LaNiGe in #109 was studied in hybrid DFT (HSE06), where its DOS within ~0.2 eV of EF equals 0.533 states/eV per atom.
Ga2NAs in #160 (under an applied pressure of 12 GPa) was studied in DFT (r2SCAN), where its DOS within ~0.2 eV of EF equals 0.101 states/eV per atom, its ħω_p,c equals 1.702 eV, its product of resistivity and electron mean free path, averaged over directions equals 51.40 10⁻¹⁶ Ω m², its (ρλ)_ab equals 41.75 10⁻¹⁶ Ω m² and its product of resistivity and electron mean free path along the c direction equals 95.59 10⁻¹⁶ Ω m².